DFT results

Within LAK on r²SCAN geometries, a Ga atom (with a share of the trapped electrons; neighbours O at 1.86, 1.88 and 1.96 Å; nearest metal Ga at 2.46 Å; 1.48 Å from the defect) at an O vacancy (charge 0; the missing O was bonded to 3 Ga; nearest metals Ga at 1.5 Å, Ga at 1.9 Å, Ga at 2.2 Å, Ga at 3.1 Å and Zn at 3.4 Å) in amorphous Ga-Zn oxide (Ga:Zn = 2:1) (remark: such values missed their lab check; a learned potential made the glass; includes a lasting rearrangement of the glass) is found to have a ⁷¹Ga quadrupole coupling C_Q (eQV_zz/h) of -32.3 MHz and a quadrupole asymmetry parameter η of 0.22.

A Ga atom (bonded to 4 O and 1 H; to 4 O without the defect; 2.14 Å from the defect) at interstitial H (charge -1; as H on metal; nearest metals Zn at 1.6 Å, Ga at 2.1 Å, Ga at 2.4 Å, Zn at 3.0 Å and Zn at 3.1 Å) in amorphous Ga-Zn mixed oxide with a molar Ga-to-Zn ratio of 1:1 was studied in LAK on r²SCAN geometries (remark: such values missed their lab check; a learned potential made the glass; usually not the lowest form at this charge), where its ⁷¹Ga quadrupole coupling C_Q (eQV_zz/h) equals -20.5 MHz.

Within HSE06 on r²SCAN geometries, a Ga atom (bonded to 4 O at 1.82 to 1.91 Å) (the higher in coupling of 2 such) in amorphous Ga-Zn oxide (Ga:Zn = 5:1) (defect-free, quenched sample 3) (remark: such values missed their lab check; a learned potential made the glass) is found to have a ⁷¹Ga quadrupole coupling C_Q (eQV_zz/h) of 19.4 MHz.

A Ga atom (bonded to 4 O; to 5 O without the defect; 2.87 Å from the defect) at interstitial H (charge -1; as a hydroxyl; nearest metals Ga at 2.3 Å, Ga at 2.5 Å, Ga at 2.6 Å, Ga at 2.7 Å and Ga at 2.9 Å) in amorphous In-Ga mixed oxide with a molar In-to-Ga ratio of 1:5 was studied in LAK on r²SCAN geometries (remark: such values missed their lab check; a learned potential made the glass; metals trap two of the electrons, and in HSE06 such forms are almost never as stable as charge +1; includes a lasting rearrangement of the glass; the sign means little, as η is near 1), where its ⁷¹Ga quadrupole coupling C_Q (eQV_zz/h) equals 9.5 MHz.

A Ga atom (bonded to 4 O; to 5 O without the defect; 2.18 Å from the defect) at an O vacancy (charge +2; the missing O was bonded to 3 In and 1 Ga; nearest metals In at 2.1 Å, Ga at 2.2 Å, In at 2.3 Å, In at 2.6 Å and Ga at 3.4 Å) in amorphous In-Ga mixed oxide with a molar In-to-Ga ratio of 1:1 was studied in LAK on r²SCAN geometries (remark: such values missed their lab check; a learned potential made the glass), where its ⁷¹Ga quadrupole coupling C_Q (eQV_zz/h) equals 19.1 MHz.

A Ga atom (bonded to 5 O; 3.36 Å from the defect) at an O vacancy with one H 2.6 Å away (charge -1; as H on metal; the missing O was bonded to 4 Ga; the metals nearest to the vacant site are Ga at 1.5 Å, Ga at 1.8 Å, Ga at 2.3 Å, Ga at 2.3 Å and Ga at 3.3 Å) in Ga₂O₃ in the amorphous phase was studied in HSE06 on r²SCAN geometries (remark: such values missed their lab check; a learned potential made the glass; metals trap two of the electrons), where its ⁷¹Ga quadrupole coupling C_Q (eQV_zz/h) equals -16.7 MHz.

A Ga atom (bonded to 4 O; 3.40 Å from the defect) at an O vacancy with one H 4.6 Å away (charge +1; as H on metal; the missing O was bonded to 1 In and 3 Zn; the metals nearest to the vacant site are Zn at 1.9 Å, Zn at 2.3 Å, In at 2.6 Å, Zn at 2.9 Å and Ga at 3.2 Å) in amorphous InGaZnO4 (cooled at 270 K/ps) was studied in LAK on r²SCAN geometries (remark: such values missed their lab check; a learned potential made the glass; includes a lasting rearrangement of the glass), where its ⁷¹Ga quadrupole coupling C_Q (eQV_zz/h) equals 32.0 MHz.

Within LAK on r²SCAN geometries, a Ga atom (bonded to 4 O; 3.63 Å from the defect) at an O vacancy with one H 2.6 Å away (charge -1; as H on metal; the missing O was bonded to 1 In, 1 Ga and 2 Zn; the metals nearest to the vacant site are Ga at 1.6 Å, In at 1.7 Å, Zn at 2.2 Å, Zn at 2.3 Å and Zn at 3.6 Å) in amorphous In-Ga-Zn-O (In:Ga:Zn = 2:1:1) (remark: such values missed their lab check; a learned potential made the glass; metals trap two of the electrons, and in HSE06 such forms are almost never as stable as charge +1) is found to have a ⁷¹Ga quadrupole coupling C_Q (eQV_zz/h) of 12.4 MHz.

A Ga atom (bonded to 6 O; 4.00 Å from the defect) at an O vacancy (charge +2; the missing O was bonded to 3 Ga; nearest metals Ga at 2.4 Å, Ga at 2.7 Å, Ga at 2.9 Å, Ga at 3.3 Å and Ga at 3.5 Å) in amorphous In-Ga-Zn oxide (In:Ga:Zn = 1:4:1) was studied in LAK on r²SCAN geometries (remark: such values missed their lab check; a learned potential made the glass), where its ⁷¹Ga quadrupole coupling C_Q (eQV_zz/h) equals -22.2 MHz.

A Ga atom (bonded to 4 O; to 5 O without the defect; 3.54 Å from the defect) at interstitial H (charge +1; as a hydroxyl; nearest metals Ga at 2.4 Å, In at 2.6 Å, In at 2.7 Å, In at 2.8 Å and In at 3.1 Å) in amorphous In-Ga mixed oxide with a molar In-to-Ga ratio of 3:1 was studied in HSE06 on r²SCAN geometries (remark: such values missed their lab check; a learned potential made the glass; the sign means little, as η is near 1), where its ⁷¹Ga quadrupole coupling C_Q (eQV_zz/h) equals -9.4 MHz.

A Ga atom (bonded to 4 O at 1.78 to 1.87 Å) in amorphous In-Ga-Zn-O (In:Ga:Zn = 3:2:1) (pristine, quenched model 8) was studied in DFT-r2SCAN (remark: such values missed their lab check; a learned potential made the glass), where its ⁷¹Ga quadrupole coupling C_Q (eQV_zz/h) equals -15.2 MHz and its quadrupole asymmetry parameter η equals 0.56.

Within HSE06 on r²SCAN geometries, a Ga atom (bonded to 4 O at 1.82 to 1.90 Å) (the higher in coupling of 2 such) in amorphous In-Ga-Zn-O (In:Ga:Zn = 1:2:1) (pristine, quenched model 6) (remark: such values missed their lab check; a learned potential made the glass) is found to have a ⁷¹Ga quadrupole coupling C_Q (eQV_zz/h) of 16.9 MHz.

Within HSE06 on r²SCAN geometries, a Ga atom (bonded to 4 O; 2.71 Å from the defect) at interstitial H (charge -1; as H on metal; nearest metals Zn at 1.7 Å, Zn at 1.7 Å, Zn at 2.6 Å, Ga at 2.7 Å and Zn at 2.7 Å) in amorphous Ga-Zn oxide (Ga:Zn = 1:2) (remark: such values missed their lab check; a learned potential made the glass; usually not the lowest form at this charge) is found to have a ⁷¹Ga quadrupole coupling C_Q (eQV_zz/h) of 17.2 MHz.

Within LAK on r²SCAN geometries, a Ga atom (bonded to 4 O; to 5 O without the defect; 2.19 Å from the defect) at an O vacancy holding one H (charge +1; as H on metal; the missing O was bonded to 3 Ga; nearest metals Ga at 1.7 Å, Ga at 1.9 Å, Ga at 2.2 Å, In at 3.2 Å and Ga at 3.7 Å) in amorphous In-Ga mixed oxide with a molar In-to-Ga ratio of 1:2 (remark: such values missed their lab check; a learned potential made the glass; includes a lasting rearrangement of the glass) is found to have a ⁷¹Ga quadrupole coupling C_Q (eQV_zz/h) of -17.2 MHz.

A Ga atom (bonded to 5 O; 2.50 Å from the defect) at an O vacancy with one H 6.0 Å away (charge -1; as H on metal; the missing O was bonded to 1 In and 2 Ga; the metals nearest to the vacant site are In at 2.0 Å, Zn at 2.3 Å, Ga at 2.5 Å, Ga at 3.0 Å and In at 3.1 Å) in amorphous In-Ga-Zn oxide (In:Ga:Zn = 2:3:1) was studied in HSE06 on r²SCAN geometries (remark: such values missed their lab check; a learned potential made the glass; it may ionize in a larger cell; metals trap two of the electrons, and in HSE06 such forms are almost never as stable as charge +1), where its ⁷¹Ga quadrupole coupling C_Q (eQV_zz/h) equals 15.0 MHz.

Within DFT-r2SCAN, a Ga atom (bonded to 4 O; 3.63 Å from the defect) at an O vacancy (charge +2; the missing O was bonded to 1 In, 1 Ga and 1 Zn; nearest metals Zn at 2.7 Å, Zn at 2.7 Å, Ga at 2.8 Å, In at 3.1 Å and Ga at 3.6 Å) in amorphous In-Ga-Zn oxide (In:Ga:Zn = 2:1:2) (remark: such values missed their lab check; a learned potential made the glass; includes a lasting rearrangement of the glass) is found to have a ⁷¹Ga quadrupole coupling C_Q (eQV_zz/h) of 18.9 MHz and a quadrupole asymmetry parameter η of 0.31.

A Ga atom (bonded to 4 O; 3.79 Å from the defect) at an O vacancy (charge +2; the missing O was bonded to 2 Ga; nearest metals Ga at 1.6 Å, Ga at 2.7 Å, Zn at 2.8 Å, Ga at 3.1 Å and In at 3.5 Å) in amorphous In-Ga-Zn oxide (In:Ga:Zn = 1:3:2) was studied in HSE06 on r²SCAN geometries (remark: such values missed their lab check; a learned potential made the glass; includes a lasting rearrangement of the glass), where its ⁷¹Ga quadrupole coupling C_Q (eQV_zz/h) equals 9.3 MHz.

Within HSE06 on r²SCAN geometries, a Ga atom (bonded to 4 O; 3.81 Å from the defect) at an O vacancy holding one H (charge -1; as H on metal; the missing O was bonded to 2 Ga and 1 Zn; nearest metals Ga at 1.5 Å, Ga at 1.7 Å, Zn at 2.1 Å, Zn at 3.2 Å and Zn at 3.4 Å) in amorphous In-Ga-Zn-O (In:Ga:Zn = 1:1:2) (remark: such values missed their lab check; a learned potential made the glass; metals trap two of the electrons, and in HSE06 such forms are almost never as stable as charge +1) is found to have a ⁷¹Ga quadrupole coupling C_Q (eQV_zz/h) of -8.8 MHz.

Within LAK on r²SCAN geometries, a Ga atom (bonded to 4 O and 1 H; to 6 O without the defect; 2.14 Å from the defect) at an O vacancy holding two H (charge 0; as two H on metals; the missing O was bonded to 1 In and 2 Ga; nearest metals Ga at 2.0 Å, Ga at 2.2 Å, In at 2.7 Å, In at 3.4 Å and In at 3.6 Å) in amorphous In-Ga-Zn-O (In:Ga:Zn = 3:1:1) (remark: such values missed their lab check; a learned potential made the glass) is found to have a ⁷¹Ga quadrupole coupling C_Q (eQV_zz/h) of 30.9 MHz.